Simulation summary

single Mg atom adsorbed at the B step edge (triangular microfacet) of Al(111) by transition-state theory on RPBE with r2SCAN+rVV10's prefactor (remark: the same calculation in r2SCAN+rVV10 missed its lab check on barriers; only a scale, as the barrier is under 3 kT) -> rate per path of descending the step by a hop (25 °C) 9.6e+10 s⁻¹, rate per path of descending the step by a hop (100 °C) 1.7e+11 s⁻¹, rate per path of descending the step by a hop (250 °C) 3.4e+11 s⁻¹, rate per path of descending the step by a hop (400 °C) 5e+11 s⁻¹
Hf monomer at a close-packed step on Ir(100) by transition-state theory on r2SCAN+rVV10 (remark: this method missed its lab check on barriers) -> rate per path of descending the step by a hop (25 °C) 1.5e-22 s⁻¹, rate per path of descending the step by a hop (100 °C) 1.1e-15 s⁻¹, rate per path of descending the step by a hop (250 °C) 7.2e-08 s⁻¹, rate per path of descending the step by a hop (400 °C) 0.0016 s⁻¹
a single In adatom at an A step (with a square microfacet) of Pt(111) by transition-state theory on RPBE with PBEsol's prefactor (remark: the same calculation in r2SCAN+rVV10 missed its lab check on barriers) -> rate per path of descending the step by a hop (25 °C) 2.4e+10 s⁻¹, rate per path of descending the step by a hop (100 °C) 5.5e+10 s⁻¹
Zn monomer at a close-packed step on Au(100) by transition-state theory on RPBE with r2SCAN+rVV10's prefactor (remark: the same calculation in r2SCAN+rVV10 missed its lab check on barriers) -> rate per path of descending the step by a hop (25 °C) 7600 s⁻¹, rate per path of descending the step by a hop (100 °C) 470000 s⁻¹, rate per path of descending the step by a hop (250 °C) 5.2e+07 s⁻¹, rate per path of descending the step by a hop (400 °C) 7.1e+08 s⁻¹
single Ag atom adsorbed at the B step edge (triangular microfacet) of Re(0001) by transition-state theory on PBEsol with r2SCAN+rVV10's prefactor (remark: the same calculation in r2SCAN+rVV10 missed its lab check on barriers) -> rate per path of descending the step by a hop (25 °C) 3.3e+06 s⁻¹, rate per path of descending the step by a hop (100 °C) 4.1e+07 s⁻¹, rate per path of descending the step by a hop (250 °C) 7.3e+08 s⁻¹, rate per path of descending the step by a hop (400 °C) 3.6e+09 s⁻¹